Zn12Ti23GeO60 in Cm / HSE / calculated energy gap: 4.5 eV
Bi4CdSe7 in No. 164 / HSE06+D3 / calculated energy gap: 0.7 eV
Ca5Si2N6 in No. 15 / HSE / calculated energy gap: 3.3 eV
ScGaO3 in No. 185 / DD-RSH-CAM with spin-orbit coupling / calculated energy gap: 6.2 eV
Ag8BiGa7O16 in No. 12 / r2SCANh / calculated energy gap: 2.0 eV
ferrous tantalate in No. 136 / HSE / calculated energy gap: 2.5 eV
Ca3Ta2O8 in No. 88 / HSE / calculated energy gap: 5.9 eV
Cd2AsBr in No. 122 / HSE / calculated energy gap: 1.4 eV
orthorhombic zinc germanium dinitride / HSE / calculated energy gap: 3.2 eV [measured: band gap = 3.4 eV (photoluminescence)]
Be31FeO32 in Fmm2 / HSE / calculated energy gap: 4.2 eV
Sr15PbIn16O40 in No. 1 / r2SCANh / calculated energy gap: 2.3 eV
Y2GaSbO7 in No. 74 / HSE / calculated energy gap: 4.3 eV